## Si3CO8 (#1)
N12 results
remark: doubtful: it includes the strain energy of another functional's geometry
mixing energy relative to SiO2 and CO2 in the P1 structure: 46.10 meV/atom